rhombohedral Pb3P2O8, +3% biaxial (11-20) strain at constant perpendicular cell length / rev-vdW-DF2 (remark: doubtful) / hole mass (harmonic mean over directions): 1.686 m_e
BaSrTi2O6 in P4/mmm, No. 123 / r2SCAN (remark: doubtful) / hole mass (harmonic mean over directions): 1.180 m_e
Na2CaH2Cl2 in P4/mmm, No. 123 / PBE+D4 / hole mass (harmonic mean over directions): 1.208 m_e
TiMoN2F4 in Amm2 / GLLB-SC (remark: doubtful) / hole mass (harmonic mean over directions): 0.796 m_e